Calculated properties

DFT-HSE06 gives an As_P center (site 2 of 3) in La₂Pd₃AuP₄ (space group C222) (1 of 12 replaced) (remark: doubtful: it includes the strain energy of another functional's geometry) a substitution energy E_sub of 0.2 eV. DFT-HSE06 predicts that a neutral V_Nb center in Ta₅NbC₆ (space group P-3m1) (48-atom cell, chemical potentials of the pure elements) (remark: doubtful: it includes the strain energy of another functional's geometry) has an energy of formation of 4.9 eV. HISS predicts that a Cl_Te center in Pd₂AgTe₄ (space group I4₁/amd) (1 of 16 replaced) has an electronic DOS in a window of about ±0.4 eV centered on the Fermi energy of 0.367 states/eV per atom. DFT-PBEsol predicts that the Li₂ZnSi(110) surface (space group F-43m) (film 8.5 angstroms in thickness) has a mean nearest-neighbour (NN) spacing of 2.501 Å, an extent of the slab's atomic coordinates along the surface normal of 7.887 Å and a smallest interatomic separation of 2.421 Å. DFT-PBEsol predicts that the MnCo₃Al₂(101) surface (space group P4/mmm) (film 8.0 angstroms in thickness) has an electronic DOS in a window of about ±0.2 eV centered on the Fermi energy of 0.716 states/eV per atom, a DOS spin polarization near EF of 12.04 % and a max. atomic spin moment ms of 3.030 Bohr magnetons. SG4 predicts that the (10-10) surface of CoNiAs (space group P-62m) (5.2 Å film) (remark: doubtful: it includes the strain energy of another functional's geometry) has a surface energy γ of 1.7 J/m2. DFT-r2SCAN predicts that the pyrite-type SiN₂(110) surface (film 6.3 angstroms in thickness) has an ionization potential (IP) of 5.8 eV. DFT (LDA) gives the Sc₃Ga₂N₅(010) surface (space group Immm) (film 8.9 angstroms in thickness) an ionization potential (IP) of 4.5 eV. DFT (LDA) predicts that a neutral Mg_Cd center in MgCdS₂ (space group Pmc2₁) (32-atom cell, chemical potentials of the pure elements) (remark: doubtful: it includes the strain energy of another functional's geometry) has an energy of formation of -1.5 eV. DFT-HSE06 gives Pb2CdS3 (space group Cmcm) a heat of formation of -0.6 eV per atom. HISS gives the (10-10) surface of AcOH (space group R-3m) (7.2 Å film) an ionization potential (IP) of 5.4 eV. DFT-HSE06 gives a neutral V_Hg center in Hg₄SSeTe₂ (space group I-42m) (32-atom cell, chemical potentials of the pure elements) (remark: doubtful: it includes the strain energy of another functional's geometry) an energy of formation of 2.3 eV. DFT-PBEsol gives an As_Al center (6-fold site) in Cu₂Al₃ (space group P-3m1) (1 of 18 replaced) an electronic DOS in a window of about ±0.4 eV centered on the Fermi energy of 0.251 states/eV per atom. DFT-HSE06 gives a Fe_Ga center (4-fold site) in Ga₂Al₄N₃P₃ (space group Cm) (1 of 4 replaced) (remark: doubtful: it includes the strain energy of another functional's geometry) a substitution energy E_sub of 0.9 eV. r²SCAN+SOC predicts that Hf₂MoPtSi₂ (space group Pmc2₁) has an electronic DOS in a window of about ±0.4 eV centered on the Fermi energy of 0.619 states/eV per atom. GFN1-xTB (tight binding) gives Bi₄Te₄SeS (space group P2/m) (remark: doubtful: it relaxed to a cell whose proportions differ from the given one's by over 8%) a volume of 28 Å³ per atom. vdW-DF3-opt2 gives a Fe_Cu center in Nb₄Cu₃ (space group Cmmm) (1 of 12 replaced) an electronic DOS in a window of about ±0.4 eV centered on the Fermi energy of 0.937 states/eV per atom. DFT-r2SCAN gives La₄GaSb (space group C2/c) an electronic DOS in a window of about ±0.4 eV centered on the Fermi energy of 1.003 states/eV per atom. DFT-HSE06 predicts that the YTaAl(100) surface (space group P4/nmm) (film 10.1 angstroms in thickness) (remark: doubtful: it includes the strain energy of another functional's geometry) has a surface energy γ of 1.7 J/m2. SCAN+rVV10 predicts that a neutral V_Ni center in β-NiC₂O₄ (28-atom supercell) (remark: not the ground state) has a total magnetization of the cell of 4 Bohr magnetons and a max. atomic spin moment ms of 1.463 Bohr magnetons. PET-OMat-S+D3(BJ) (machine-learned potential) gives LiNaPb₂Br₄Cl₂ (space group P1) a modulus of rigidity (Hill average) of 7.32 GPa, a Young's modulus E in the Hill approximation of 19.58 GPa, a highest zone-center phonon frequency of the computed cell of 242.8 cm-1, a mixing energy relative to LiNaPb₂Cl₆ and LiNaPb₂Br₆ in the R3 structure of 4.699 meV atom⁻¹, a Poisson's ratio (Hill) of 0.337 and an aggregate compressional wave velocity VP of 2.499 km/s. WC predicts that the CuIn(10-10) surface (space group P6/mmm) (film 10.7 angstroms in thickness) has a WF of 4.2 eV. DFT-r2SCAN predicts that Sn substituting for As (site 4 of 4) in In3GaAs4 (space group Pm) (1 in 16) has a substitution energy E_sub of 1.7 eV. DFT (LDA) gives a Cl_S center (next to 3 Sn) in HfSn₃S₂Se₆ (space group Pm) (1 of 8 replaced) (remark: doubtful: it includes the strain energy of another functional's geometry) a substitution energy E_sub of -1.2 eV.